Computed values

At the HSE06-D3(BJ)//r²SCAN+rVV10 with a ωB97M-V cluster correction level, the etch step (*O)3Si(CH3) + HF(g) + H2O(g) → (*O)3SiF + CH4(g) + H2O(g) (HF replacing CH3, with H2O as the proton's relay) on α-cristobalite SiO2(101) slab terminated by 4.9 single Si–OH groups per nm² of surface (1.63 nm² cell) (remark: not checked against measurements) shows a co-adsorption energy of both molecules before reaction (negative if bound) of -1.26 eV. At the CCSD(T)//ωB97X-D3(BJ) level, the gas-phase dissociative ionization e⁻ + Htriaz → CH3CHNNNHCH(CH3)2 + CH3⁺ + 2 e⁻ (parent molecule: 1,3-diisopropyltriazene) shows a thermochemical threshold energy at 0 K of 12.83 eV.